First-principles data

HSE06 hybrid DFT predicts that Li on Zn's site next to N on O's site in wurtzite ZnO in P63mc (charge -1, spin 1/2, about C3v symmetry, nucleus: Zn with 1 N at 1.93 Å and 3 O at 1.98 to 2.02 Å, 1.93 Å from the atom with the most spin, mean of 3 alike) (remark: the isotropic part lacks core polarization) has an isotropic ⁶⁷Zn hyperfine coupling a of -25.7 MHz and an axial ⁶⁷Zn hyperfine coupling b (A∥ = a + 2b) of -2.30 MHz.
HSE06 on r2SCAN geometries predicts that a Zn atom (bonded to 3 O; to 4 O without the defect; 2.49 Å from the defect) at an O vacancy (charge +2; the missing O was bonded to 1 Ga and 3 Zn; nearest metals Zn at 2.5 Å, Zn at 2.7 Å, Zn at 2.8 Å, Zn at 2.9 Å and Ga at 3.0 Å) in non-crystalline Ga-Zn oxide of metal composition Ga:Zn = 1:2 (remark: such values missed their lab check; a learned potential made the glass; includes a lasting rearrangement of the glass) has a quadrupole coupling C_Q of ⁶⁷Zn of 59.4 MHz.
transition-state theory on r2SCAN+rVV10 gives the reaction Si-Si + H2S → Si-SH + H-Si of one molecule with one Si-Si bond in hydrogenated amorphous silicon, with 10% H (modelled as H12Si108) (at one 2.39 Å bond picked for a low transition state, with the attacked Si bonded to 4 Si, and the leaving Si to 4 Si at angles of 94°, 120° and 124° to the bond) (remark: not checked against measurements; a learned potential made the glass; other bonds change too; some cells of the glass have a lower form; no tunnelling or back reaction) a log10 of the rate per bond in s⁻¹ (in equilibrium with the gas at 1 bar, 400 °C) of -0.5 and a log10 of the rate per bond in s⁻¹ (in equilibrium with the gas at 1 bar, 900 °C) of 2.2.
r2SCAN meta-GGA gives the Si–H complex (Si_La–H_i) in A-lanthanum(III) oxide (charge state 0) (remark: such values missed their lab check) an initial-state O 1s binding-energy shift from the perfect crystal (one atom 0.7 Å from the defect's centre) of 0.64 eV, an initial-state O 1s binding-energy shift from the perfect crystal (one atom 2.5 Å from the defect's centre) of 0.72 eV, an initial-state O 1s binding-energy shift from the perfect crystal (mean over 2 atoms 2.8 Å from the defect's centre) of 0.02 eV, an initial-state O 1s binding-energy shift from the perfect crystal (mean over 2 atoms 3.3 Å from the defect's centre) of 0.58 eV, an initial-state O 1s binding-energy shift from the perfect crystal (one atom 3.5 Å from the defect's centre) of 0.11 eV and an initial-state O 1s binding-energy shift from the perfect crystal (mean over 2 atoms 3.6 Å from the defect's centre) of -0.35 eV.
rev-vdW-DF2 gives the reaction Mo(C6H6)2* → Mo(cyclo[CCHCHCHCHCH])(C6H6)* + H* on Si-terminated tetragonal MoSi2(112) precovered with 4.8 CH3 per nm² (surface cell area 1.65 nm²) (remark: the barrier may be too high, as the path starts above the reactants' lowest state; the barrier may be too low, as DFT didn't follow the whole path; DFT didn't follow the whole path) a C-H distance in the transition state (breaking bond) of 1.42 Å, a magnitude of the transition state's imaginary frequency (rigid slab) of 507 cm-1, a net Bader charge on the adsorbate in the transition state of 0.00 e and a zero-point correction to the forward barrier of -0.12 eV.
LAK with a full core hole on r2SCAN geometries gives an O atom (neighbours Ga at 1.86 Å (which has 4 O), Ga at 1.86 Å (4 O), Ga at 1.95 Å (5 O)) in amorphous Ga-Zn oxide (Ga:Zn = 5:1) (defect-free, quenched sample 4, rearranged to a lower form, 1 eV broadening, energy scale calibrated to ZnO's measured peak) (remark: not checked against measurements; a learned potential made the glass) a peak cross-section of the O K-edge absorption (1st of 5 peaks) of 1.06 Mb, a peak cross-section of the O K-edge absorption (2nd of 5 peaks) of 0.91 Mb, a peak cross-section of the O K-edge absorption (3rd of 5 peaks) of 0.91 Mb, a peak cross-section of the O K-edge absorption (4th of 5 peaks) of 0.40 Mb and a peak cross-section of the O K-edge absorption (5th of 5 peaks) of 0.41 Mb.
r2SCAN-D4/SMD//B3LYP-D4 predicts that NH3-assisted hydrolysis of the Ge–Si bond in the SiGe cluster model Ge(SiH3)2(OH)-SiH3 in aqueous solution (3 extra explicit H2O, [etchant] = 1 M, associative pathway) (remark: this method missed its lab check; the change with temperature is unreliable; ωB97M-V's barriers for Ge and SiGe are far above those from measured etch rates) has a log10 of the Eyring rate per bond in s⁻¹ (80 °C, 1 mol/L of etchant) of -5.6.
HSE06-D3(BJ)//r2SCAN+rVV10 predicts that the etch step Cl2(g) → Cl (on 1 Ge) + Cl (on 1 O) (Cl2 breaking its Cl-Cl bond) on bare rutile GeO2(110) (1.07 nm² cell) (remark: not checked against measurements; sensitive to the slab's thickness) has an activation barrier (from the adsorbed state) of 1.04 eV, a transition-state energy (relative to the separated reactants) of 0.51 eV, a reverse barrier of 1.18 eV and an overall barrier (largest rise from any state to a later one) of 1.04 eV.
G0W0@ωB97X-D3(BJ)//ωB97X-D3(BJ) predicts that gaseous SeO(OH) (name: hydroxooxoselenium) (remark: not checked against measurements) has a binding energy of occupied level 1 (counted from the highest, with levels of like energy grouped) of 9.2 eV, a binding energy of occupied level 2 (counted from the highest, with levels of like energy grouped) of 11.4 eV, a binding energy of occupied level 3 (counted from the highest, with levels of like energy grouped) of 11.7 eV, a binding energy of occupied level 4 (counted from the highest, with levels of like energy grouped) of 11.8 eV, a binding energy of occupied level 5 (counted from the highest, with levels of like energy grouped) of 12.9 eV and a binding energy of occupied level 6 (counted from the highest, with levels of like energy grouped) of 13.5 eV.
r2SCAN meta-GGA predicts that an In atom (with a share of the trapped electrons; neighbours O at 2.18, 2.20, 2.30 and 2.38 Å; nearest metal Ga at 2.70 Å; 1.98 Å from the defect) at an O vacancy (charge 0; the missing O was bonded to 1 In and 3 Ga; nearest metals Ga at 1.4 Å, In at 2.0 Å, Ga at 2.3 Å, Ga at 2.6 Å and Ga at 3.5 Å) in amorphous multicomponent oxide with In, Ga and Zn cations in a mole ratio of 1:2:1 (remark: not checked against measurements; a learned potential made the glass; with the core hole its sign may differ) has an initial-state In 1s binding-energy shift (relative to its element's mean in the defect-free film) of 0.40 eV and an initial-state In 1s binding-energy shift (relative to the same atom without the defect) of -0.06 eV.
r2SCAN meta-GGA gives the Ge–vacancy complex (Ge_Si–Vac_O) in α-quartz silicon dioxide (net magnetization 1 μB (q = -1), 0 μB (q = -2)) (remark: the same atoms are lower as another defect; such values missed their lab check) an emission width at 0 K (hole capture at charge -2) of 0.60 eV.
PBEsol ΔSCF on r2SCAN+rVV10 geometries gives a Br atom (bonded to Si, and to Hf of the surface) of intact adsorbed SiBr4 on amorphous HfO2 with 6.7 OH per nm² (coverage 0.84 per nm²) (remark: not checked against measurements; one small patch, and a learned potential made the glass; at best metastable, as a reacted form is lower) a core-level Br 3d5/2 binding-energy shift (relative to Br bonded to Si in gaseous SiBr4) of -3.31 eV.
DD-PBE0 on HSE06 geometries gives Sc on Ga's site next to a vacancy of Ga in wurtzite GaN in P63mc (charge 0, spin 3/2, about Cs symmetry, nucleus: Ga with 4 N at 1.92 to 1.95 Å, 1.92 Å from the atom with the most spin, mean of 2 alike) a quadrupole coupling eQVzz/h of ⁶⁹Ga of 10.1 MHz and a net spin on the atom (in its Voronoi cell) of -0.005 electrons.
G0W0@ωB97X-D3(BJ)//ωB97X-D3(BJ) predicts that gaseous SiHEt2 (name: diethylhydridosilicon) (remark: not checked against measurements) has a binding energy of occupied level 7 (counted from the highest, with levels of like energy grouped) of 14.2 eV, a binding energy of occupied level 8 (counted from the highest, with levels of like energy grouped) of 14.6 eV, a binding energy of occupied level 9 (counted from the highest, with levels of like energy grouped) of 15.3 eV, a binding energy of occupied level 10 (counted from the highest, with levels of like energy grouped) of 15.7 eV, a binding energy of occupied level 11 (counted from the highest, with levels of like energy grouped) of 16.1 eV and a binding energy of occupied level 12 (counted from the highest, with levels of like energy grouped) of 16.5 eV.
r2SCAN+rVV10 predicts that a short-circuited TaC(111)/Zn0.67Mg0.33O(0001)/TaC(111) capacitor with a wurtzite film and Ta-terminated electrodes (8 cation planes thick, ordered alloy with zigzag chains of the rarer cation, rock-salt TaC strained to fit the film, single domain, at the interface that the polarization points away from) (remark: not checked against measurements; an interface reacted) has an areal density of contacts from the film's O to the electrode's Ta of 18.4 per nm², a shortest length of contacts from the film's O to the electrode's Ta of 2.05 Å, a mean length of contacts from the film's O to the electrode's Ta of 2.06 Å, an areal density of contacts from the film's Zn to the electrode's Ta of 22.0 per nm², a shortest length of contacts from the film's Zn to the electrode's Ta of 2.88 Å and a mean length of contacts from the film's Zn to the electrode's Ta of 3.05 Å.
binary-encounter-Bethe (BEB) theory on G0W0 levels//ωB97X-D3(BJ) predicts that gaseous Al(vinyl)Cl2 (name: dichloro(vinyl)aluminium) (remark: this method missed its lab check) has a peak total electron-impact ionization cross section of 14.5 Å².